Simulation summary

| Compound | Symmetry | Theory | Result |
|---|---|---|---|
| trigonal USrTlCl$_{6}$ | No. 163 | r²SCAN+U shifted to the HSE06 gap | refractive index in the long-wavelength limit 1.73; high-frequency relative permittivity 2.99; optical constant n at 589 nm 1.77; long-wavelength Δn 0.029; Δn(589 nm) 0.032; Abbe number (ν$_{d}$) 18 |
| NaTl2SbCl6 | P21/c | r²SCAN+rVV10 shifted to the HSE06 gap | refractive index in the long-wavelength limit 2.04; high-frequency relative permittivity 4.15; optical constant n at 589 nm 2.12; long-wavelength Δn 0.017; Δn(589 nm) 0.020; Abbe number (ν$_{d}$) 18 |
| Rb2KScF6 | P21/c | r²SCAN shifted to the HSE06 gap | refractive index in the long-wavelength limit 1.44; high-frequency relative permittivity 2.07; optical constant n at 589 nm 1.45; long-wavelength Δn 0.001; Δn(589 nm) 0.001; Abbe number (ν$_{d}$) 90 |
| monoclinic NpCuSe$_{2}$ | No. 14 | r²SCAN shifted to the HSE06 gap | refractive index in the long-wavelength limit 3.17; high-frequency relative permittivity 10.0; optical constant n at 589 nm 3.71; long-wavelength Δn 0.163; Δn(589 nm) 0.432; photon energy hν at the 1 per micron onset of direct absorption 1.58 eV |
| monoclinic BiSr$_{4}$SbBr$_{2}$ | No. 10 | r²SCAN shifted to the HSE06 gap+SOC | refractive index in the long-wavelength limit 2.56; high-frequency relative permittivity 6.55; optical constant n at 589 nm 2.84; long-wavelength Δn 0.036; Δn(589 nm) 0.222; photon energy hν at the 1 per micron onset of direct absorption 1.15 eV |
| tetragonal NbCs$_{2}$Cl$_{6}$ | No. 139 | r²SCAN+rVV10 shifted to the HSE06 gap | refractive index in the long-wavelength limit 1.86; high-frequency relative permittivity 3.46; optical constant n at 589 nm 1.86; long-wavelength Δn 0.053; Δn(589 nm) 0.183; photon energy hν at the 1 per micron onset of direct absorption 1.64 eV |
| orthorhombic Ti$_{2}$Ba$_{5}$As$_{6}$ | No. 55 | r²SCAN+rVV10 shifted to the HSE06 gap | refractive index in the long-wavelength limit 3.08; high-frequency relative permittivity 9.46; optical constant n at 589 nm 3.59; long-wavelength Δn 0.233; Δn(589 nm) 0.187; photon energy hν at the 1 per micron onset of direct absorption 1.31 eV |
| rhombohedral W$_{3}$Y$_{2}$Ba$_{6}$O$_{18}$ | No. 166 | r²SCAN shifted to the HSE06 gap | refractive index in the long-wavelength limit 2.08; high-frequency relative permittivity 4.32; optical constant n at 589 nm 2.13; long-wavelength Δn 0.044; Δn(589 nm) 0.048; Abbe number (ν$_{d}$) 29 |
| monoclinic Na$_{4}$PdP$_{2}$O$_{8}$ | No. 12 | r²SCAN shifted to the HSE06 gap | refractive index in the long-wavelength limit 1.64; high-frequency relative permittivity 2.69; optical constant n at 589 nm 1.66; long-wavelength Δn 0.192; Δn(589 nm) 0.218; Abbe number (ν$_{d}$) 37 |
| monoclinic Na$_{2}$HTeSO$_{5}$F$_{3}$ | No. 14 | r²SCAN shifted to the HSE06 gap | refractive index in the long-wavelength limit 1.62; high-frequency relative permittivity 2.62; optical constant n at 589 nm 1.64; long-wavelength Δn 0.078; Δn(589 nm) 0.088; Abbe number (ν$_{d}$) 46 |
| rhombohedral PaLiCSe | No. 166 | r²SCAN shifted to the HSE06 gap | refractive index in the long-wavelength limit 3.16; high-frequency relative permittivity 9.96; optical constant n at 589 nm 3.62; long-wavelength Δn 0.128; Δn(589 nm) 0.423; photon energy hν at the 1 per micron onset of direct absorption 1.74 eV |
| triclinic C$_{18}$H$_{18}$CoN$_{4}$O$_{6}$ | No. 2 | r²SCAN+rVV10 shifted to the HSE06 gap | refractive index in the long-wavelength limit 1.73; high-frequency relative permittivity 3.00; optical constant n at 589 nm 1.77; long-wavelength Δn 0.289; Δn(589 nm) 0.315; Abbe number (ν$_{d}$) 24 |